Calculated properties

With HSE06 hybrid DFT, we obtain for a P_N center in NbCrCN (P4/mmm) (1 out of 8) a density of states within about 0.4 eV of the Fermi energy of 0.276 states/eV per atom, a net spin magnetic moment per cell of 0.000 μ_B and a maximum local spin moment of 2.793 μ_B.

With HSE06 hybrid DFT, we obtain for the (11-20) surface plane of Al2GaLa2Ge (P-6m2) (slab thickness = 6.5 Å) (remark: doubtful: it includes the strain energy of another functional's geometry) a surface formation energy of 1.28 J/m2.

With PET-OMat-S (machine-learned potential), we obtain for Pb3SeTe2 (C2/c) a cell volume per atom of 33.6 Å3/atom.

With HISS, we obtain for a nanosheet of AsP (P3m1) (1 monolayer) (remark: doubtful: this k-mesh is coarse for a metal) an electron affinity of 3.98 eV.

Calculations on the (11-20) surface plane of Al2VTi3N2 (P3m1) (slab thickness = 5.9 Å) with r²SCAN+D3(BJ) yield a surface formation energy of 2.75 J/m2.

With HSEsol, we obtain for the (1 1 0) surface plane of InPt2Hf2Sb (I-42d) (slab thickness = 6.7 Å) (remark: doubtful: it includes the strain energy of another functional's geometry) a surface formation energy of 2.07 J/m2.

With EAM (force field), we obtain for Mo3W4 (R3m) a cell volume per atom of 15.9 Å3/atom.

Calculations on Sn3Ge2S5Se5 (Cm) with HISS yield a calculated minimum vertical band gap of 1.322 eV.

With SevenNet-l3i5 (machine-learned potential), we obtain for AlAg2Y (Fm-3m) a cell volume per atom of 20.1 Å3/atom.

Calculations on a nanosheet of RhClI2 (C2/m) (2 monolayers) with r2SCAN meta-GGA yield an electron affinity of 4.56 eV.

Calculations on Mg2Pb3S3Se2 (R-3m) with PET-MAD-S 1.6 (machine-learned potential) yield a formation energy of -1.01 eV atom⁻¹.

With r2SCAN meta-GGA, we obtain for Ti2AgLi3Cs4Te8 (C2) (remark: doubtful: it includes the strain energy of another functional's geometry) a formation energy of -1.13 eV atom⁻¹.

With GGA-PBEsol, we obtain for a B_Te center in beta-TeO3 (1 out of 8) a net spin magnetic moment per cell of 1 μ_B and a maximum local spin moment of 0.328 μ_B.

Calculations on a nanosheet of InSbSSe2 (P3m1) (3 monolayers) with rVV10 (remark: doubtful) yield an electron affinity of 4.65 eV.

Calculations on a W_Mg center in Mg2C (Fm-3m) (1 out of 32) with GGA-PBEsol (remark: doubtful) yield a substitutional energy of 2.86 eV.

Calculations on a Hf_Nb center (site 2 of 2) in RhNb (Pmma) (1 out of 12) with HSE06 hybrid DFT (remark: doubtful: the cells may differ in a second way, such as a distortion that only some of them made, so their differences needn't come from the stated change) yield a density of states within about 0.4 eV of the Fermi energy of 0.452 states/eV per atom.